{"formula": "Ti₂N", "sg": "P4₂/mnm", "case": "molybdenum impurity atoms dissolved, element-rich limits at μi = μi(pure element) or where a vacancy formation energy reaches zero, other compounds neglected", "xc": "RPBE on r²SCAN geometries", "remark": "not checked against measurements; a lower, disordered structure isn't counted; this route is in doubt", "Ti-rich equilibrium activation enthalpy of interstitial diffusion, with its most stable site as the zero of energy [eV]": 4.96, "N-rich equilibrium activation enthalpy of interstitial diffusion, with its most stable site as the zero of energy [eV]": 6.73}
{"formula": "Ta₂N", "sg": "P3̄1m", "case": "lithium impurity atoms dissolved, element-rich limits at μi = μi(pure element) or where a vacancy formation energy reaches zero, other compounds neglected", "xc": "RPBE on r²SCAN geometries", "remark": "not checked against measurements", "Ta-rich equilibrium activation enthalpy of interstitial diffusion, with its most stable site as the zero of energy [eV]": 4.88, "N-rich equilibrium activation enthalpy of interstitial diffusion, with its most stable site as the zero of energy [eV]": 6.05}
{"formula": "CoSi₂", "sg": "Fm3̄m", "case": "tungsten impurity atoms dissolved, element-rich limits at μi = μi(pure element) or where a vacancy formation energy reaches zero, other compounds neglected", "xc": "r2SCAN", "remark": "not checked against measurements", "Co-rich equilibrium activation enthalpy of interstitial diffusion, with its most stable site as the zero of energy [eV]": 3.61, "Si-rich equilibrium activation enthalpy of interstitial diffusion, with its most stable site as the zero of energy [eV]": 3.15}
{"formula": "MoSi₂", "sg": "I4/mmm", "case": "tin impurity atoms dissolved, element-rich limits at μi = μi(pure element) or where a vacancy formation energy reaches zero, other compounds neglected", "xc": "optB86b-vdW on r²SCAN geometries", "remark": "not checked against measurements; may not be converged with the cell's size; a lower, disordered structure isn't counted; this route is in doubt", "Mo-rich equilibrium activation enthalpy of interstitial diffusion, with its most stable site as the zero of energy [eV]": 8.05, "Si-rich equilibrium activation enthalpy of interstitial diffusion, with its most stable site as the zero of energy [eV]": 7.36}